Simulation summary

crystal & space group & functional & result & experiment \\
\hline
β-GaO(OH) & Pmn2$_1$, #31 & r2SCAN shifted to the HSE06 gap & refractive index at 589 nm for light polarized along a 1.85; refractive index for 589 nm light polarised parallel to the b-axis 1.87; refractive index for 589 nm light polarised parallel to the c-axis 1.85 & GaO(OH) (orthorhombic, Pnma): refractive index 1.84 (single value); GaO(OH) (Pnma): refractive index 1.827 (at 589 nm) \\
Bi$_4$V$_2$O$_{11}$ & C2, #5 & r2SCAN shifted to the HSE06 gap & refractive index for 589 nm light polarised parallel to the b-axis 2.46; RI at 589 nm (vibration direction 26° from a) 2.55; refractive index at 589 nm at 26° to the c axis 2.58 & Bi2VO5.5 (alloy): refractive index 2.42 (visible range, exact wavelength not stated; sol-gel film annealed at 650 C, spectroscopic ellipsometry) \\
Rb2PdF4 & P4/mmm & r2SCAN shifted to the HSE06 gap & refractive index perpendicular to the c axis at 589 nm 1.53; refractive index for 589 nm light polarised parallel to the c-axis 1.50 & - \\
Rb$_3$NdBi$_2$Se$_6$ & C2/m, #12 & r2SCAN+rVV10 shifted to the HSE06 gap & refractive index n for 589 nm light polarised normal to (001) 2.75; refractive index for 589 nm light polarised parallel to the b-axis 3.14; refractive index at 589 nm for light polarized along a 3.14 & - \\